compound	symmetry	theory	result
Sr2AgSn3	Cm	DFT-r2SCAN	unscreened plasma energy of free electrons 3.02 eV; least unscreened plasma energy over polarisations 1.97 eV; lowest plasmon 11.82 eV; sunlight absorbed by an opaque piece 44 %; daylight through a 10 nm film 21 %; width of hyperbolic range 0.00 eV
Yb6IrO12	R-3	DFT-r2SCAN	site moments (Yb) 0.93 μB; site moments (Ir) 1.17 μB
CuAmS2	P21/c	DFT-r2SCAN	magnetisation 0.90 T; spin polarisation at Fermi level 100 %
CsAgPuCl6	P-31c	r2SCAN+rVV10	electron density of states mass 14 m_e; effective density of conduction states at 300 K 1.3e+21 per cm³; distance to the next conduction band of its spin 0.00 eV; distance to the conduction bottom of the other spin 1.08 eV; hole mass 19 m_e; hole density of states mass 9.3 m_e